Computed values

[r²SCAN] Ga2Pd2Ir (Cmmm): plasma frequency = 5.29 eV, root-mean-square Fermi velocity = 9.99 ×10⁵ m/s, ρ·λ = 18.0 ×10⁻¹⁶ Ω m², lowest plasma frequency ω_p = 4.75 eV, largest principal plasma frequency = 5.71 eV, resistivity scaling figure of merit ρλ for the best axis = 14.8 ×10⁻¹⁶ Ω m²
[r²SCAN] RuCoBaP2 (I-4m2): imaginary part of the interband dielectric function at 0.5 eV = 20, imaginary part of the interband dielectric function at 0.75 eV = 9.5, imaginary part of the interband dielectric function at 1 eV = 15, imaginary part of the interband dielectric function at 1.25 eV = 18, imaginary part of the interband dielectric function at 1.5 eV = 21, imaginary part of the interband dielectric function at 2 eV = 13
[r²SCAN] Y2Co2NiB6 (Cmmm): 4d-projected local density of states at the Fermi level per eV per yttrium atom = 0.24, 3d-projected local density of states at the Fermi level per eV per cobalt atom = 0.65, 3d-projected local density of states at the Fermi level per eV per nickel atom = 0.50, 2p-projected local density of states at the Fermi level per eV per boron atom = 0.18
[r²SCAN] Pu2C3-type Lu2C3: mass density = 10.1 g cm⁻³ [observed: density = 9.88 g/cm³ (Pu2C3 type, X-ray density; prepared at 70 kbar, 1300 C, X-ray diffraction)]
[r²SCAN] CaTe2O5 (Pbcn): principal EFG component V_zz at the Ca site = -0.80 ×10²¹ V/m², EFG asymmetry parameter η at the Ca site = 0.43, magnitude of C_Q(Ca) = 0.787 MHz, max. NQR freq. (Ca) = 0.166 MHz, principal EFG component V_zz at the Te site = -49.2 ×10²¹ V/m², EFG asymmetry parameter η at the Te site = 0.61
[r²SCAN] CaY3Au4 (R-3m): nearest-neighbour Y–Au distance = 3.03 Å, nearest-neighbour Ca–Au distance = 3.13 Å
[r²SCAN] TiCu2BaS4 (I222): volume = 23.1 Å3/atom
[r²SCAN] TiAu3Zn5 (P63/mcm): average QTAIM charge of Ti = 1.25 e, average QTAIM charge of Au = -1.03 e, average QTAIM charge of Zn = 0.37 e
[r²SCAN shifted to the HSE06 gap] OsNbSb (F-43m): direct absorption coefficient at 589 nm = 0.00 per μm, theoretical maximum power conversion efficiency of a 0.5 μm thick solar cell from direct absorption = 5.4 %
[GW (G0W0 from r²SCAN)] GaLi3Cs2O4 (Ibam): computed band gap E_g = 6.63 eV
[r²SCAN] Al4Pt3Rh (R3): density of states at the Fermi level with spin-orbit coupling = 0.43 per eV per atom, E_coh (SOC) = 5.43 eV/atom
[r²SCAN] SrNiPuS3 (Cmcm): volume = 21.5 Å3/atom